Computed values

initially bare Si0.5Ge0.5(100)-p(2×2) with buckled dimers after adsorption of 4.9 H per nm², reaction 1/2 H2(g) → H(surface), lateral cell area of 1.23 nm² | r²SCAN+rVV10 (remark: this method missed its lab check on metals; one random arrangement of the alloy) | mean reaction energy (from zero up to this coverage): -0.84 eV | mean reaction energy (from 3.3 per nm² up to this coverage): -0.86 eV
initially bare α-quartz SiO2(0001), closed by siloxane bridges, after replacing 7.0 O per nm² by S, reaction O(surface) + 1/2 S2(g) → S(surface) + 1/2 O2(g), lateral cell area of 1.44 nm² | RPBE//r²SCAN+rVV10 (remark: not checked against measurements) | mean reaction energy (from zero up to this coverage): 2.66 eV
clean Nb(110) surface after uptake of 19.6 H atoms/nm², reaction 1/2 H2(g) → H(surface), lateral cell area of 0.92 nm² | r²SCAN+rVV10 (remark: this method missed its lab check) | mean reaction energy (from zero up to this coverage): -0.90 eV | mean reaction energy (from 13.0 per nm² up to this coverage): -0.58 eV
initially bare tetragonal SrTiO3(001), SrO-ended, after replacing 14.9 O per nm² by S, reaction O(surface) + H2S(g) → S(surface) + H2O(g), lateral cell area of 1.21 nm² | (RPA+rSE)@PBEsol//r²SCAN+rVV10 (remark: not checked against measurements; a rebuilt layer, which a real surface needn't reach; rSE may overbind here; the slab may be too thin) | mean reaction energy (from zero up to this coverage): 0.53 eV
clean W(110) surface after uptake of 7.1 I atoms/nm², reaction HI(g) → I(surface) + 1/2 H2(g), lateral cell area of 0.85 nm² | RPBE//r²SCAN+rVV10 (remark: r2SCAN+rVV10 missed its lab check) | mean reaction energy (from zero up to this coverage): -1.41 eV
initially bare α-Al2O3(1-102), after replacing 4.1 O per nm² by S, reaction O(surface) + 1/2 S2(g) → S(surface) + 1/2 O2(g), 1.22 nm² cell | RPBE//r²SCAN+rVV10 (remark: not checked against measurements) | mean reaction energy (from zero up to this coverage): 2.27 eV
clean Rh(111) surface after uptake of 1.3 S atoms/nm², reaction 1/2 S2(g) → S(surface), lateral cell area of 0.75 nm² | RPBE//r²SCAN+rVV10 (remark: r2SCAN+rVV10 missed its lab check; r2SCAN+rVV10's magnetism here may be an artefact) | mean reaction energy (from zero up to this coverage): -2.61 eV
monolayer MoS2 with 1.4 H per nm² adsorbed, reaction 1/2 H2(g) → H(surface), lateral cell area of 1.40 nm² | r²SCAN+rVV10 (remark: not checked against measurements) | mean reaction energy (from zero up to this coverage): 1.30 eV